Computed values

Within LAK ΔSCF on r2SCAN geometries, a Zn atom (neighbours O at 1.97, 1.99 and 2.02 Å; H at 1.63 Å; nearest metal Zn at 2.77 Å; 1.63 Å from the defect) at interstitial H (charge -1; as H on metal; nearest metals Zn at 1.6 Å, Zn at 1.7 Å, In at 2.3 Å, Ga at 3.3 Å and Zn at 3.5 Å) in low-density a-InGaZnO4 (ρ = 5.53 g/cm³) (remark: not checked against measurements; a learned potential made the glass; usually not the lowest form at this charge; without the cell's charged background, about 0.2 eV higher per unit of positive charge) is found to have a ΔE_B(Zn 2p) with respect to the pristine-film Zn average of 0.06 eV.
A Zn atom (neighbours O at 1.84, 1.89 and 1.96 Å; nearest metal Ga at 3.03 Å) in amorphous 2:1:1 indium-gallium-zinc oxide (sample 6, generated by quenching, no defect introduced) was studied in LAK ΔSCF on r2SCAN geometries (remark: not checked against measurements; a learned potential made the glass), where its ΔE_B(Zn 2p) with respect to the pristine-film Zn average equals 0.45 eV.